Relaxed structures from a DFT study of the etch step *OH + *OH → *O + H2O(g) (H2O forming from OH and a neighbouring OH; once the site has reacted with 2 HCl) on bare rutile GeO2(110)

They can include metastable forms, forms that only their symmetry keeps from distorting, and reference structures, such as a clean host or a free molecule. Many lattices were held, and may come from another functional. Learned potentials proposed many of the starting structures, and made any amorphous part.

A slab (2 Cl, 48 Ge, 2 H and 96 O atoms), relaxed in r2SCAN+rVV10 with the first 72 atoms held:
148
Lattice="10.6193 0 0 3.3333 10.0826 0 0 0 25" pbc="T T F"
O 6.471 0.84 6
O 8.796 2.521 6
O 11.121 4.201 6
O 2.828 5.881 6
O 5.153 7.562 6
O 7.478 9.242 6
Ge 5.308 0 7.066
Ge 7.633 1.681 7.066
Ge 9.959 3.361 7.066
Ge 12.284 5.041 7.066
Ge 3.99 6.722 7.066
Ge 6.316 8.402 7.066
O 8.778 0.096 7.162
O 4.163 1.584 7.163
O 11.103 1.776 7.162
O 6.489 3.264 7.163
O 2.809 3.457 7.162
O 8.814 4.944 7.163
O 5.135 5.137 7.162
O 11.139 6.625 7.163
O 7.46 6.818 7.162
O 2.846 8.305 7.163
O 9.786 8.498 7.162
O 5.171 9.986 7.163
Ge 10.618 0 7.459
Ge 2.324 1.68 7.459
Ge 4.649 3.361 7.459
Ge 6.975 5.041 7.459
Ge 9.3 6.722 7.459
Ge 11.626 8.402 7.459
O 6.47 0.84 8.44
O 8.796 2.52 8.44
O 11.121 4.2 8.44
O 2.827 5.881 8.44
O 5.153 7.561 8.44
O 7.478 9.242 8.44
O 10.617 0 9.256
O 2.323 1.68 9.256
O 4.649 3.361 9.256
O 6.974 5.041 9.256
O 9.299 6.722 9.256
O 11.625 8.402 9.256
Ge 6.47 0.84 10.282
Ge 8.795 2.52 10.282
Ge 11.121 4.2 10.282
Ge 2.827 5.881 10.282
Ge 5.152 7.561 10.282
Ge 7.478 9.242 10.282
O 8.347 0.692 10.391
O 4.593 0.988 10.39
O 10.672 2.372 10.391
O 6.918 2.668 10.39
O 2.378 4.053 10.391
O 9.244 4.349 10.39
O 4.704 5.733 10.391
O 11.569 6.029 10.39
O 7.029 7.413 10.391
O 3.275 7.71 10.39
O 9.355 9.094 10.391
O 5.601 9.39 10.39
Ge 1.161 0.84 10.512
Ge 3.486 2.52 10.512
Ge 5.811 4.201 10.512
Ge 8.137 5.881 10.512
Ge 10.462 7.562 10.512
Ge 12.788 9.242 10.512
O 10.617 -0.001 11.677
O 2.323 1.68 11.677
O 4.649 3.36 11.677
O 6.974 5.041 11.677
O 9.3 6.721 11.677
O 11.625 8.402 11.677
O 11.105 4.181 12.249
O 2.826 5.885 12.244
O 5.149 7.563 12.244
O 7.501 9.252 12.248
O 6.499 0.842 12.288
O 8.784 2.493 12.288
Ge 12.277 5.028 13.391
Ge 3.995 6.713 13.415
Ge 6.329 8.404 13.39
Ge 5.339 0.023 13.463
O 4.202 1.54 13.527
Ge 7.63 1.684 13.547
Ge 9.926 3.337 13.463
O 2.776 3.511 13.527
O 8.842 4.893 13.526
O 5.095 5.193 13.537
O 11.181 6.573 13.521
O 7.419 6.866 13.526
O 2.885 8.25 13.545
O 5.206 9.93 13.52
O 8.759 0.122 13.595
Ge 2.334 1.68 13.608
O 11.074 1.813 13.555
O 6.516 3.226 13.558
Ge 9.295 6.711 13.608
Ge 11.623 8.393 13.608
O 9.759 8.537 13.555
Ge 3.34 10.08 13.608
Ge 4.652 3.359 13.651
Ge 6.974 5.037 13.651
O 11.139 4.226 14.65
O 7.448 9.233 14.65
O 2.825 5.889 14.67
O 5.146 7.566 14.67
O 6.457 0.832 14.756
O 8.808 2.531 14.756
O 2.372 1.674 15.449
O 9.29 6.673 15.449
O 4.632 3.384 15.5
O 6.957 5.064 15.5
O 11.643 8.325 15.499
O 3.398 10.041 15.5
Ge 11.142 4.2 16.439
Ge 7.472 9.222 16.439
Ge 2.831 5.883 16.461
Ge 5.15 7.559 16.462
O 8.364 0.669 16.631
O 10.724 2.408 16.597
O 9.305 9.057 16.596
Ge 6.465 0.812 16.733
Ge 1.241 0.9 16.734
O 4.58 0.894 16.701
Ge 8.825 2.517 16.731
O 6.964 2.606 16.695
O 9.337 4.332 16.699
Ge 10.381 7.504 16.733
Ge 12.779 9.254 16.673
O 2.349 4.116 16.772
O 4.646 5.813 16.804
O 11.617 6.007 16.776
O 6.978 7.462 16.772
O 3.279 7.705 16.795
O 5.607 9.339 16.777
Ge 3.526 2.511 16.865
Ge 5.849 4.149 16.86
Ge 8.134 5.84 16.865
O 10.619 0.018 17.936
O 2.321 1.685 17.913
O 4.671 3.345 17.943
O 6.982 5.016 17.944
O 9.297 6.725 17.913
O 11.608 8.406 17.935
H 10.174 0.683 18.522
H 11.116 9.038 18.521
Cl 6.438 0.54 18.966
Cl 9.09 2.46 18.966

A slab (2 Cl, 48 Ge, 2 H and 96 O atoms), relaxed in r2SCAN+rVV10 with the first 72 atoms held:
148
Lattice="10.6193 0 0 3.3333 10.0826 0 0 0 25" pbc="T T F"
O 6.471 0.84 6
O 8.796 2.521 6
O 11.121 4.201 6
O 2.828 5.881 6
O 5.153 7.562 6
O 7.478 9.242 6
Ge 5.308 0 7.066
Ge 7.633 1.681 7.066
Ge 9.959 3.361 7.066
Ge 12.284 5.041 7.066
Ge 3.99 6.722 7.066
Ge 6.316 8.402 7.066
O 8.778 0.096 7.162
O 4.163 1.584 7.163
O 11.103 1.776 7.162
O 6.489 3.264 7.163
O 2.809 3.457 7.162
O 8.814 4.944 7.163
O 5.135 5.137 7.162
O 11.139 6.625 7.163
O 7.46 6.818 7.162
O 2.846 8.305 7.163
O 9.786 8.498 7.162
O 5.171 9.986 7.163
Ge 10.618 0 7.459
Ge 2.324 1.68 7.459
Ge 4.649 3.361 7.459
Ge 6.975 5.041 7.459
Ge 9.3 6.722 7.459
Ge 11.626 8.402 7.459
O 6.47 0.84 8.44
O 8.796 2.52 8.44
O 11.121 4.2 8.44
O 2.827 5.881 8.44
O 5.153 7.561 8.44
O 7.478 9.242 8.44
O 10.617 0 9.256
O 2.323 1.68 9.256
O 4.649 3.361 9.256
O 6.974 5.041 9.256
O 9.299 6.722 9.256
O 11.625 8.402 9.256
Ge 6.47 0.84 10.282
Ge 8.795 2.52 10.282
Ge 11.121 4.2 10.282
Ge 2.827 5.881 10.282
Ge 5.152 7.561 10.282
Ge 7.478 9.242 10.282
O 8.347 0.692 10.391
O 4.593 0.988 10.39
O 10.672 2.372 10.391
O 6.918 2.668 10.39
O 2.378 4.053 10.391
O 9.244 4.349 10.39
O 4.704 5.733 10.391
O 11.569 6.029 10.39
O 7.029 7.413 10.391
O 3.275 7.71 10.39
O 9.355 9.094 10.391
O 5.601 9.39 10.39
Ge 1.161 0.84 10.512
Ge 3.486 2.52 10.512
Ge 5.811 4.201 10.512
Ge 8.137 5.881 10.512
Ge 10.462 7.562 10.512
Ge 12.788 9.242 10.512
O 10.617 -0.001 11.677
O 2.323 1.68 11.677
O 4.649 3.36 11.677
O 6.974 5.041 11.677
O 9.3 6.721 11.677
O 11.625 8.402 11.677
O 7.478 9.242 12.24
O 6.496 0.847 12.256
O 8.8 2.511 12.27
O 11.121 4.201 12.261
O 2.822 5.891 12.27
O 5.126 7.556 12.256
Ge 5.313 0.009 13.395
Ge 6.31 8.393 13.395
O 4.205 1.532 13.517
Ge 7.653 1.704 13.48
O 11.074 1.816 13.546
O 6.521 3.217 13.547
Ge 9.942 3.352 13.458
O 2.781 3.503 13.536
O 8.842 4.899 13.537
Ge 1.68 5.049 13.457
O 5.101 5.184 13.546
O 11.168 6.586 13.547
Ge 3.97 6.698 13.479
O 7.417 6.87 13.516
O 9.748 8.551 13.53
O 5.208 9.933 13.53
Ge 0.004 0.005 13.606
O 8.749 0.137 13.571
Ge 2.333 1.683 13.61
Ge 9.29 6.719 13.609
O 2.874 8.265 13.572
Ge 11.619 8.397 13.606
Ge 4.649 3.363 13.651
Ge 6.973 5.039 13.65
O 11.121 4.201 14.647
O 6.453 0.824 14.663
O 5.17 7.577 14.662
O 7.478 9.242 14.665
O 8.794 2.518 14.753
O 2.829 5.884 14.752
O 0.033 0.016 15.496
O 2.379 1.662 15.454
O 4.651 3.35 15.498
O 6.972 5.052 15.498
O 9.242 6.74 15.454
O 11.589 8.387 15.495
Ge 6.464 0.829 16.448
Ge 11.12 4.201 16.428
Ge 5.159 7.572 16.448
Ge 7.477 9.242 16.461
O 11.547 5.995 16.65
O 8.302 0.644 16.684
Ge 1.234 0.908 16.74
O 10.695 2.407 16.65
O 6.919 2.574 16.727
O 2.31 4.078 16.713
O 9.312 4.324 16.714
O 4.703 5.827 16.726
Ge 2.825 5.885 16.749
Ge 10.388 7.494 16.74
O 3.32 7.757 16.683
Ge 12.788 9.242 16.657
O 4.633 0.917 16.789
Ge 8.797 2.516 16.752
O 6.989 7.485 16.792
O 9.339 9.125 16.767
O 5.616 9.36 16.766
Ge 3.494 2.554 16.869
Ge 5.811 4.201 16.855
Ge 8.128 5.847 16.869
O 10.604 0.014 17.932
O 2.33 1.672 17.919
O 4.635 3.398 17.942
O 6.988 5.002 17.941
O 9.293 6.73 17.919
O 11.638 8.386 17.931
H 10.145 0.656 18.528
H 12.098 7.743 18.526
Cl 8.909 2.362 18.988
Cl 2.712 6.038 18.986

A slab (2 Cl, 48 Ge, 2 H and 96 O atoms), relaxed in r2SCAN+rVV10 with the first 72 atoms held:
148
Lattice="10.6193 0 0 3.3333 10.0826 0 0 0 25" pbc="T T F"
O 6.471 0.84 6
O 8.796 2.521 6
O 11.121 4.201 6
O 2.828 5.881 6
O 5.153 7.562 6
O 7.478 9.242 6
Ge 5.308 0 7.066
Ge 7.633 1.681 7.066
Ge 9.959 3.361 7.066
Ge 12.284 5.041 7.066
Ge 3.99 6.722 7.066
Ge 6.316 8.402 7.066
O 8.778 0.096 7.162
O 4.163 1.584 7.163
O 11.103 1.776 7.162
O 6.489 3.264 7.163
O 2.809 3.457 7.162
O 8.814 4.944 7.163
O 5.135 5.137 7.162
O 11.139 6.625 7.163
O 7.46 6.818 7.162
O 2.846 8.305 7.163
O 9.786 8.498 7.162
O 5.171 9.986 7.163
Ge 10.618 0 7.459
Ge 2.324 1.68 7.459
Ge 4.649 3.361 7.459
Ge 6.975 5.041 7.459
Ge 9.3 6.722 7.459
Ge 11.626 8.402 7.459
O 6.47 0.84 8.44
O 8.796 2.52 8.44
O 11.121 4.2 8.44
O 2.827 5.881 8.44
O 5.153 7.561 8.44
O 7.478 9.242 8.44
O 10.617 0 9.256
O 2.323 1.68 9.256
O 4.649 3.361 9.256
O 6.974 5.041 9.256
O 9.299 6.722 9.256
O 11.625 8.402 9.256
Ge 6.47 0.84 10.282
Ge 8.795 2.52 10.282
Ge 11.121 4.2 10.282
Ge 2.827 5.881 10.282
Ge 5.152 7.561 10.282
Ge 7.478 9.242 10.282
O 8.347 0.692 10.391
O 4.593 0.988 10.39
O 10.672 2.372 10.391
O 6.918 2.668 10.39
O 2.378 4.053 10.391
O 9.244 4.349 10.39
O 4.704 5.733 10.391
O 11.569 6.029 10.39
O 7.029 7.413 10.391
O 3.275 7.71 10.39
O 9.355 9.094 10.391
O 5.601 9.39 10.39
Ge 1.161 0.84 10.512
Ge 3.486 2.52 10.512
Ge 5.811 4.201 10.512
Ge 8.137 5.881 10.512
Ge 10.462 7.562 10.512
Ge 12.788 9.242 10.512
O 10.617 -0.001 11.677
O 2.323 1.68 11.677
O 4.649 3.36 11.677
O 6.974 5.041 11.677
O 9.3 6.721 11.677
O 11.625 8.402 11.677
O 7.487 9.239 12.241
O 6.493 0.854 12.259
O 8.798 2.512 12.263
O 11.108 4.213 12.266
O 2.818 5.89 12.27
O 5.123 7.562 12.255
Ge 5.314 0.016 13.394
Ge 6.309 8.399 13.397
O 4.201 1.533 13.535
Ge 7.66 1.713 13.489
O 11.08 1.826 13.519
Ge 9.933 3.343 13.473
O 2.776 3.502 13.539
O 8.836 4.901 13.536
Ge 1.674 5.041 13.45
O 5.097 5.188 13.543
Ge 3.971 6.702 13.472
O 7.412 6.872 13.505
O 9.758 8.552 13.547
O 5.217 9.937 13.521
Ge 0.006 0.013 13.589
O 8.739 0.127 13.566
Ge 2.326 1.683 13.643
O 6.516 3.222 13.553
Ge 4.645 3.365 13.648
O 11.17 6.595 13.575
Ge 9.283 6.718 13.582
O 2.867 8.258 13.576
Ge 11.623 8.402 13.608
Ge 6.97 5.04 13.654
O 6.46 0.819 14.664
O 11.116 4.207 14.656
O 2.825 5.877 14.744
O 5.169 7.578 14.664
O 7.492 9.237 14.667
O 8.8 2.507 14.752
O 0.041 0.055 15.421
O 9.213 6.738 15.422
O 2.348 1.673 15.498
O 4.635 3.363 15.496
O 6.955 5.064 15.501
O 11.604 8.413 15.592
Ge 6.463 0.85 16.441
Ge 11.099 4.21 16.437
Ge 5.153 7.586 16.453
Ge 7.474 9.245 16.463
Ge 10.338 7.478 16.646
Ge 12.898 9.341 16.638
O 10.677 2.44 16.711
O 6.915 2.594 16.709
O 2.292 4.103 16.732
O 9.289 4.346 16.713
O 4.694 5.836 16.738
Ge 2.823 5.893 16.69
O 11.536 6.026 16.657
O 3.299 7.746 16.654
O 8.274 0.645 16.774
O 4.64 0.916 16.788
O 6.994 7.478 16.788
O 9.354 9.126 16.8
O 5.637 9.36 16.765
Ge 1.195 0.907 16.873
Ge 8.794 2.524 16.89
Ge 3.474 2.555 16.863
Ge 5.798 4.201 16.854
Ge 8.099 5.845 16.876
O 10.602 0.018 17.874
O 4.619 3.402 17.936
O 9.296 6.749 17.893
O 2.358 1.69 17.964
O 6.961 5.014 17.952
O 11.714 8.323 18.156
H 12.261 7.558 18.616
H 11.371 8.92 18.84
Cl 2.69 6.083 18.989
Cl 8.785 2.495 19.065

A slab (2 Cl, 48 Ge and 95 O atoms), relaxed in r2SCAN+rVV10 with the first 72 atoms held:
145
Lattice="10.6193 0 0 3.3333 10.0826 0 0 0 25" pbc="T T F"
O 6.471 0.84 6
O 8.796 2.521 6
O 11.122 4.201 6
O 2.828 5.882 6
O 5.153 7.562 6
O 7.478 9.242 6
Ge 5.308 0 7.066
Ge 7.634 1.68 7.066
Ge 9.959 3.361 7.066
Ge 12.284 5.041 7.066
Ge 3.99 6.722 7.066
Ge 6.316 8.402 7.066
O 8.778 0.096 7.162
O 4.163 1.584 7.163
O 11.103 1.776 7.162
O 6.489 3.264 7.163
O 2.81 3.457 7.162
O 8.814 4.944 7.163
O 5.135 5.137 7.162
O 11.14 6.625 7.163
O 7.46 6.818 7.162
O 2.846 8.305 7.163
O 9.786 8.498 7.162
O 5.171 9.986 7.163
Ge 10.618 0 7.459
Ge 2.324 1.68 7.459
Ge 4.649 3.361 7.459
Ge 6.975 5.041 7.459
Ge 9.3 6.722 7.459
Ge 11.626 8.402 7.459
O 6.47 0.84 8.44
O 8.796 2.52 8.44
O 11.121 4.2 8.44
O 2.827 5.881 8.44
O 5.153 7.561 8.44
O 7.478 9.242 8.44
O 10.617 0 9.256
O 2.323 1.68 9.256
O 4.649 3.361 9.256
O 6.974 5.041 9.256
O 9.299 6.722 9.256
O 11.625 8.402 9.256
Ge 6.47 0.84 10.282
Ge 8.795 2.52 10.282
Ge 11.121 4.2 10.282
Ge 2.827 5.881 10.282
Ge 5.152 7.561 10.282
Ge 7.478 9.242 10.282
O 8.347 0.692 10.391
O 4.593 0.988 10.39
O 10.672 2.372 10.391
O 6.918 2.668 10.39
O 2.378 4.052 10.391
O 9.244 4.349 10.39
O 4.704 5.733 10.391
O 11.569 6.029 10.39
O 7.029 7.413 10.391
O 3.276 7.71 10.39
O 9.355 9.094 10.391
O 5.601 9.39 10.39
Ge 1.16 0.84 10.512
Ge 3.486 2.52 10.512
Ge 5.811 4.201 10.512
Ge 8.137 5.881 10.512
Ge 10.462 7.562 10.512
Ge 12.788 9.242 10.512
O 10.617 -0.001 11.677
O 2.323 1.68 11.677
O 4.649 3.36 11.677
O 6.974 5.041 11.677
O 9.3 6.721 11.677
O 11.625 8.402 11.677
O 2.822 5.899 12.245
O 7.46 9.249 12.247
O 6.508 0.84 12.261
O 8.809 2.508 12.274
O 11.131 4.179 12.273
O 5.124 7.554 12.268
Ge 5.316 0.005 13.399
Ge 6.308 8.38 13.41
O 4.215 1.531 13.501
Ge 7.657 1.71 13.496
O 6.524 3.216 13.548
Ge 9.939 3.361 13.476
O 2.791 3.5 13.523
O 8.843 4.903 13.545
Ge 1.694 5.062 13.469
O 5.109 5.179 13.548
O 11.155 6.575 13.506
Ge 3.959 6.681 13.494
O 7.421 6.869 13.539
O 9.734 8.547 13.515
Ge 10.615 0.001 13.569
O 8.762 0.14 13.595
Ge 2.346 1.688 13.568
O 11.074 1.796 13.596
Ge 9.294 6.719 13.648
O 2.884 8.287 13.585
Ge 11.611 8.383 13.575
O 5.189 9.932 13.573
Ge 4.654 3.364 13.659
Ge 6.976 5.037 13.653
O 6.455 0.819 14.67
O 11.135 4.2 14.662
O 2.818 5.895 14.723
O 5.154 7.578 14.679
O 7.462 9.249 14.674
O 8.803 2.521 14.758
O 2.437 1.689 15.402
O 11.554 8.323 15.402
O 4.67 3.344 15.511
O 6.975 5.049 15.501
O 9.273 6.725 15.506
O 3.345 10.072 15.726
Ge 11.147 4.201 16.444
Ge 6.471 0.818 16.463
Ge 5.143 7.562 16.462
Ge 7.476 9.239 16.476
Ge 1.33 0.969 16.596
Ge 12.622 9.105 16.593
O 8.32 0.634 16.661
O 10.731 2.383 16.652
O 6.934 2.563 16.737
O 2.343 4.069 16.739
O 9.337 4.3 16.727
O 11.573 5.969 16.742
O 4.629 0.928 16.791
Ge 8.818 2.491 16.809
O 4.689 5.817 16.75
O 6.969 7.49 16.796
O 3.327 7.762 16.823
O 9.313 9.122 16.771
O 5.598 9.376 16.795
Ge 3.543 2.572 16.894
Ge 5.835 4.196 16.861
Ge 8.146 5.834 16.87
Ge 10.403 7.485 16.893
Ge 2.827 5.878 17.018
O 2.331 1.652 17.891
O 7.003 4.997 17.944
O 11.634 8.379 17.877
O 4.672 3.397 17.97
O 9.249 6.707 17.98
Cl 8.96 2.3 18.982
Cl 2.809 5.881 19.159

A slab (2 Cl, 48 Ge and 95 O atoms), relaxed in r2SCAN+rVV10 with the first 72 atoms held:
145
Lattice="10.6193 0 0 3.3333 10.0826 0 0 0 25" pbc="T T F"
O 6.471 0.84 6
O 8.796 2.521 6
O 11.121 4.201 6
O 2.828 5.881 6
O 5.153 7.562 6
O 7.478 9.242 6
Ge 5.308 0 7.066
Ge 7.633 1.681 7.066
Ge 9.959 3.361 7.066
Ge 12.284 5.041 7.066
Ge 3.99 6.722 7.066
Ge 6.316 8.402 7.066
O 8.778 0.096 7.162
O 4.163 1.584 7.163
O 11.103 1.776 7.162
O 6.489 3.264 7.163
O 2.809 3.457 7.162
O 8.814 4.944 7.163
O 5.135 5.137 7.162
O 11.139 6.625 7.163
O 7.46 6.818 7.162
O 2.846 8.305 7.163
O 9.786 8.498 7.162
O 5.171 9.986 7.163
Ge 10.618 0 7.459
Ge 2.324 1.68 7.459
Ge 4.649 3.361 7.459
Ge 6.975 5.041 7.459
Ge 9.3 6.722 7.459
Ge 11.626 8.402 7.459
O 6.47 0.84 8.44
O 8.796 2.52 8.44
O 11.121 4.2 8.44
O 2.827 5.881 8.44
O 5.153 7.561 8.44
O 7.478 9.242 8.44
O 10.617 0 9.256
O 2.323 1.68 9.256
O 4.649 3.361 9.256
O 6.974 5.041 9.256
O 9.299 6.722 9.256
O 11.625 8.402 9.256
Ge 6.47 0.84 10.282
Ge 8.795 2.52 10.282
Ge 11.121 4.2 10.282
Ge 2.827 5.881 10.282
Ge 5.152 7.561 10.282
Ge 7.478 9.242 10.282
O 8.347 0.692 10.391
O 4.593 0.988 10.39
O 10.672 2.372 10.391
O 6.918 2.668 10.39
O 2.378 4.053 10.391
O 9.244 4.349 10.39
O 4.704 5.733 10.391
O 11.569 6.029 10.39
O 7.029 7.413 10.391
O 3.275 7.71 10.39
O 9.355 9.094 10.391
O 5.601 9.39 10.39
Ge 1.161 0.84 10.512
Ge 3.486 2.52 10.512
Ge 5.811 4.201 10.512
Ge 8.137 5.881 10.512
Ge 10.462 7.562 10.512
Ge 12.788 9.242 10.512
O 10.617 -0.001 11.677
O 2.323 1.68 11.677
O 4.649 3.36 11.677
O 6.974 5.041 11.677
O 9.3 6.721 11.677
O 11.625 8.402 11.677
O 2.818 5.895 12.242
O 5.145 7.571 12.247
O 7.468 9.255 12.242
O 6.497 0.854 12.257
O 8.796 2.519 12.272
O 11.1 4.179 12.257
Ge 5.319 0.011 13.392
Ge 12.269 5.033 13.393
Ge 3.989 6.717 13.413
Ge 6.319 8.401 13.413
O 4.2 1.537 13.527
Ge 7.657 1.709 13.49
Ge 9.923 3.346 13.49
O 2.773 3.511 13.513
O 5.092 5.195 13.523
O 11.171 6.574 13.527
O 7.418 6.877 13.523
O 9.745 8.549 13.512
Ge 10.613 0.004 13.649
O 8.757 0.139 13.57
Ge 2.327 1.686 13.61
O 11.068 1.809 13.57
O 6.515 3.225 13.553
Ge 4.646 3.366 13.639
O 8.843 4.907 13.552
Ge 6.972 5.044 13.648
Ge 9.294 6.726 13.638
O 2.888 8.263 13.567
Ge 11.617 8.399 13.61
O 5.197 9.931 13.567
O 6.459 0.817 14.659
O 11.146 4.204 14.66
O 2.823 5.881 14.662
O 5.153 7.56 14.669
O 7.479 9.246 14.661
O 8.798 2.517 14.758
O 2.359 1.703 15.453
O 4.624 3.395 15.488
O 6.943 5.084 15.488
O 9.275 6.756 15.487
O 11.592 8.374 15.453
O 10.617 0 15.609
Ge 6.463 0.84 16.45
Ge 11.123 4.207 16.451
Ge 2.819 5.889 16.458
Ge 5.147 7.569 16.46
Ge 7.473 9.252 16.458
O 8.288 0.691 16.714
Ge 1.248 0.938 16.748
O 4.625 0.946 16.749
O 10.692 2.428 16.717
O 6.899 2.604 16.663
O 9.311 4.347 16.663
O 11.6 5.986 16.75
O 3.289 7.688 16.738
Ge 12.667 9.19 16.749
O 5.617 9.37 16.739
Ge 8.777 2.545 16.837
O 2.348 4.12 16.769
O 4.65 5.811 16.788
O 6.972 7.49 16.788
O 9.301 9.144 16.769
Ge 3.53 2.564 16.868
Ge 5.826 4.198 16.855
Ge 8.136 5.866 16.855
Ge 10.407 7.534 16.867
O 2.366 1.699 17.912
O 6.977 5.037 17.924
O 11.593 8.367 17.913
O 4.665 3.392 17.951
O 9.264 6.715 17.95
Cl 3.359 10.043 18.483
Cl 8.739 2.597 19.011

A slab (2 Cl, 48 Ge and 95 O atoms), relaxed in r2SCAN+rVV10 with the first 72 atoms held:
145
Lattice="10.6193 0 0 3.3333 10.0826 0 0 0 25" pbc="T T F"
O 6.471 0.84 6
O 8.796 2.521 6
O 11.121 4.201 6
O 2.828 5.881 6
O 5.153 7.562 6
O 7.478 9.242 6
Ge 5.308 0 7.066
Ge 7.633 1.681 7.066
Ge 9.959 3.361 7.066
Ge 12.284 5.041 7.066
Ge 3.99 6.722 7.066
Ge 6.316 8.402 7.066
O 8.778 0.096 7.162
O 4.163 1.584 7.163
O 11.103 1.776 7.162
O 6.489 3.264 7.163
O 2.809 3.457 7.162
O 8.814 4.944 7.163
O 5.135 5.137 7.162
O 11.139 6.625 7.163
O 7.46 6.818 7.162
O 2.846 8.305 7.163
O 9.786 8.498 7.162
O 5.171 9.986 7.163
Ge 10.618 0 7.459
Ge 2.324 1.68 7.459
Ge 4.649 3.361 7.459
Ge 6.975 5.041 7.459
Ge 9.3 6.722 7.459
Ge 11.626 8.402 7.459
O 6.47 0.84 8.44
O 8.796 2.52 8.44
O 11.121 4.2 8.44
O 2.827 5.881 8.44
O 5.153 7.561 8.44
O 7.478 9.242 8.44
O 10.617 0 9.256
O 2.323 1.68 9.256
O 4.649 3.361 9.256
O 6.974 5.041 9.256
O 9.299 6.722 9.256
O 11.625 8.402 9.256
Ge 6.47 0.84 10.282
Ge 8.795 2.52 10.282
Ge 11.121 4.2 10.282
Ge 2.827 5.881 10.282
Ge 5.152 7.561 10.282
Ge 7.478 9.242 10.282
O 8.347 0.692 10.391
O 4.593 0.988 10.39
O 10.672 2.372 10.391
O 6.918 2.668 10.39
O 2.378 4.053 10.391
O 9.244 4.349 10.39
O 4.704 5.733 10.391
O 11.569 6.029 10.39
O 7.029 7.413 10.391
O 3.275 7.71 10.39
O 9.355 9.094 10.391
O 5.601 9.39 10.39
Ge 1.161 0.84 10.512
Ge 3.486 2.52 10.512
Ge 5.811 4.201 10.512
Ge 8.137 5.881 10.512
Ge 10.462 7.562 10.512
Ge 12.788 9.242 10.512
O 10.617 -0.001 11.677
O 2.323 1.68 11.677
O 4.649 3.36 11.677
O 6.974 5.041 11.677
O 9.3 6.721 11.677
O 11.625 8.402 11.677
O 8.799 2.504 12.246
O 7.495 9.236 12.247
O 6.497 0.849 12.268
O 11.11 4.223 12.274
O 2.813 5.894 12.274
O 5.113 7.563 12.261
Ge 5.314 0.022 13.409
Ge 6.306 8.398 13.399
O 4.201 1.534 13.541
Ge 7.663 1.722 13.495
O 11.086 1.827 13.505
Ge 9.929 3.34 13.47
O 2.779 3.499 13.545
O 8.831 4.902 13.525
Ge 1.683 5.041 13.476
O 5.098 5.187 13.547
Ge 3.964 6.692 13.496
O 7.406 6.871 13.499
O 5.221 9.938 13.516
Ge 0.01 0.019 13.574
O 8.737 0.116 13.584
Ge 2.327 1.684 13.649
O 6.513 3.224 13.551
O 11.167 6.606 13.597
Ge 9.276 6.714 13.568
O 2.86 8.262 13.596
Ge 11.626 8.401 13.573
O 9.766 8.553 13.571
Ge 4.646 3.366 13.654
Ge 6.968 5.038 13.66
O 6.468 0.823 14.679
O 8.805 2.506 14.725
O 11.107 4.202 14.663
O 5.168 7.583 14.67
O 7.493 9.235 14.673
O 2.819 5.881 14.758
O 0.066 0.082 15.401
O 9.182 6.716 15.401
O 2.347 1.679 15.507
O 4.645 3.356 15.503
O 6.951 5.06 15.511
O 11.608 8.415 15.721
Ge 11.093 4.204 16.446
Ge 6.478 0.841 16.462
Ge 5.15 7.586 16.464
Ge 7.477 9.248 16.475
Ge 10.29 7.436 16.595
Ge 12.951 9.382 16.591
O 10.668 2.436 16.743
O 6.932 2.587 16.746
O 2.284 4.104 16.729
O 9.277 4.336 16.738
O 4.688 5.842 16.737
O 11.51 6.022 16.651
O 3.3 7.771 16.659
O 8.294 0.641 16.822
O 4.651 0.913 16.795
Ge 2.803 5.913 16.809
O 6.991 7.477 16.793
O 9.357 9.11 16.796
O 5.641 9.365 16.768
Ge 1.218 0.92 16.893
Ge 3.475 2.569 16.872
Ge 5.786 4.207 16.862
Ge 8.077 5.832 16.895
Ge 8.794 2.526 17.014
O 10.607 0.024 17.876
O 4.62 3.405 17.945
O 9.292 6.751 17.89
O 2.373 1.696 17.981
O 6.949 5.007 17.971
Cl 2.663 6.103 18.981
Cl 8.806 2.522 19.156
